Task: estimate the HSE06 hybrid DFT result for Pb₄TeSe₃ [C2/m] (remark: doubtful: it includes the strain energy of another functional's geometry).
Answer: excess enthalpy over a mechanical mixture of Cmcm PbTe and Cmcm PbSe 14.81 meV per atom